Computed values

According to r2SCAN+rVV10, the Ba₄Bi₂S(1 0 1) surface [No. 55] has a γ_surf of 0.50 J/m^2.
According to DFT-r2SCAN, the Y₃MnNi₈(0001) surface [No. 160] has a γ_surf of 1.63 J/m^2.
According to DFT-r2SCAN, the pyrite-type palladium disulfide(5 1 1) surface [No. 205] has a γ_surf of 0.34 J/m^2.
At the r2SCAN+rVV10 level, the TlHg₂Cl₅(1 0 1) surface [No. 11] shows a γ_surf of 0.26 J/m^2.
According to DFT-r2SCAN, the (110) surface of Mo5Ru3Al2 [P4/mmm] has a γ_surf of 2.64 J/m^2.
At the DFT-PBEsol level, the Cr₃N(101̄0) surface [No. 182] (ISPIN = 1) shows a γ_surf of 3.12 J/m^2.
At the DFT-r2SCAN level, the Pt₂SiS₂(0 1 1) surface [No. 60] shows a γ_surf of 0.82 J/m^2.
At the DFT-r2SCAN level, the Y₂NiIr(1 1 0) surface [No. 225] (ISPIN = 1) shows a γ_surf of 1.29 J/m^2.
At the r2SCAN+rVV10 level, the (123̄0) face of SeO₂ (selenium(IV) oxide) [No. 176] (remark: may be polar) shows a γ_surf of 0.39 J/m^2.
At the DFT-r2SCAN level, the Hf₂ZrB₄N(011̄5) surface [No. 166] shows a γ_surf of 2.75 J/m^2.
At the DFT-PBEsol level, the Ti₃TaN₄(1 0 0) surface [No. 221] shows a γ_surf of 1.55 J/m^2.
At the DFT-r2SCAN level, the BiTa₃O₉(0 1 0) surface [No. 7] shows a γ_surf of 0.88 J/m^2.
According to DFT-PBEsol, the (110) surface of ReBe3 [Pm-3m] has a γ_surf of 2.66 J/m^2.
According to r2SCAN+rVV10, the (310) surface of AgTe3 [Im-3m] (remark: perhaps lowered by a distortion) has a γ_surf of 0.39 J/m^2.
At the DFT-PBEsol level, the Ta₅VRe₄(0 0 1) surface [No. 123] shows a γ_surf of 3.55 J/m^2.
According to r2SCAN+U, the (311) surface of MnIn2O4 [Fd-3m] (remark: may be polar) has a γ_surf of 1.39 J/m^2.
At the DFT-r2SCAN level, the (105) surface of HfTaP2 [Imm2] shows a γ_surf of 1.88 J/m^2.
According to DFT-r2SCAN, the Na₃TaNb₂O₆(0001) surface [No. 194] (remark: may be polar) has a γ_surf of 1.08 J/m^2.
According to r2SCAN+rVV10, the ordered Hg₀.₂₅Cd₀.₇₅Se(1 2 0) surface [No. 31] has a γ_surf of 0.37 J/m^2.
At the DFT-r2SCAN level, the (0001) face of AlB₂ (aluminum diboride) [No. 191] shows a γ_surf of 1.04 J/m^2.
At the DFT-r2SCAN level, the (202̄3) face of WP (tungsten phosphide) [No. 194] shows a γ_surf of 1.70 J/m^2.
At the DFT-r2SCAN level, the BaLa₂Mn₃Sn₃(0 0 1) surface [No. 129] shows a γ_surf of 0.22 J/m^2.
At the DFT-r2SCAN level, the Pd₃Pb₂Sb(213̄0) surface [No. 194] shows a γ_surf of 0.83 J/m^2.
According to DFT-r2SCAN, the Ta₃Ge(1 1 3) surface [No. 63] has a γ_surf of 2.63 J/m^2.
According to DFT-r2SCAN, the Ca₃HfSi₂O₉(1 2 0) surface [No. 14] has a γ_surf of 1.19 J/m^2.
At the DFT-r2SCAN level, the (11-20) surface of Fe4CoGe2 [R-3m] shows a γ_surf of 1.51 J/m^2.
According to DFT-r2SCAN, the RbAg₂Au₃(0 4 1) surface [No. 65] has a γ_surf of 0.66 J/m^2.
At the DFT-r2SCAN level, the MgTiRuS₄(0 0 1) surface [No. 74] shows a γ_surf of 0.50 J/m^2.
At the DFT-r2SCAN level, the KAgTa₂Si₄O₁₄(0 0 1) surface [No. 4] shows a γ_surf of 1.25 J/m^2.
At the DFT-r2SCAN level, the Rh₃Sn₂Si(112̄0) surface [No. 189] shows a γ_surf of 1.50 J/m^2.
According to DFT-r2SCAN, the (201) surface of Li2Pd2H3 [Cmmm] has a γ_surf of 0.85 J/m^2.
According to DFT-r2SCAN, the Cu₃Ge₂Si₃P₆(1 1 1) surface [No. 217] (remark: may be polar) has a γ_surf of 1.15 J/m^2.